- amorphous SiOCN with 11% H (modelled as Si40O40N18C10H14), reaction Si-C + H2S → Si-SH + H-C of one molecule with one Si-C bond, at one 2.03 Å bond picked for a low transition state, with the attacked Si bonded to 1 O, 1 N and 2 C, and the leaving C to 4 Si at angles of 99°, 115° and 116° to the bond: r2SCAN+rVV10 (remark: this method missed its lab check on reaction energies; the glass is a bond-switching model) reaction energy ΔE referenced to the isolated molecule and the bare glass, negative if favorable 0.28 eV
- Q³ α-cristobalite SiO₂(101) surface (4.9 SiOH nm⁻²), band of the bend of OH bonded to Si (mixed with the Si-O stretch of OH bonded to Si; the higher in wavenumber of 2 such; one mode per cell) at the reacting site before the step O-HfCl3* + N2H4 → O-HfCl2(NHNH2)* + HCl (earlier: HfCl4 binds at O-H and loses Cl as HCl), 1.6 nm² cell: r2SCAN+rVV10 contribution of the assigned motion to the band 57 %
- Pd₂Al₃ in #164, (10-10) slab, D513 structure, 18.2 Å slab, cut between atomic planes 1.22 Å apart, with Al outermost on one side and Pd and Al on the other, reconstructed in a cell of 5.16 × 8.43 Å, on the side cut with Al outermost, for the outermost Al atom: r²SCAN Bader effective charge Q 0.42 e, closest Al–Al separation 2.574 Å
- fluorinated β-Ga2O3(010), with 2.9 terminal F and 8.7 bridging F per nm², etch step *GaF2 + *O + HF(g) + H2O(g) → *GaF2-F + *O-H + H2O(g) (HF splitting its H-F bond over GaF2 and O, with H2O as the proton's relay), at a site with one Ga that starts bonded to F at 1.75, F at 1.99, O at 1.87, O at 1.87 and O at 2.05 Å, 1.37 nm² cell: r2SCAN+rVV10 (remark: not checked against measurements; a barrierless path may exist; a higher saddle may lie on the way; the surface is metastable, as it has a lower form) intrinsic activation barrier (referenced to the adsorbed reactants) 1.38 eV, ΔE‡ measured from the separated reactants -1.44 eV, overall energy barrier (largest increase from any state to a subsequent one, including desorption) 2.22 eV